Calculated properties

- bare RuAl (110) substrate, surface Ru atom (bonded to 6 Al and 4 Ru, and to W of the adsorbate; 0.4 Å below the adsorbate-free surface's top heavy atom) beside intact adsorbed WF6, adsorbed at a surface density of 1.00 × 10¹⁴ per cm²: r2SCAN+rVV10 (remark: partly dissociated, with a bond stretched by over 18%; at best metastable, as a reacted form is lower) minimum Ru–Al bond length 2.43 angstrom, length of the longest ruthenium–aluminum bond 2.74 angstrom, smallest bonded Ru–Ru distance 2.65 angstrom, longest Ru–Ru bond 3.03 angstrom, r(Ru_surf–W_ads) 2.33 angstrom